First-principles data

Si, Pt–As defect pair (Pt$_{Si}$–As$_{Si}$), charge 0, spin 1/2, about Cs symmetry, nucleus: Si with 3 Si at 2.34 to 2.36 Å and 1 As at 2.38 Å, 3.88 Å from the atom with the most spin, mean of 2 alike by HSE06 (remark: the isotropic part lacks core polarization) → isotropic ²⁹Si hyperfine coupling a -12.7 MHz, axial ²⁹Si hyperfine coupling b (A∥ = a + 2b) -2.09 MHz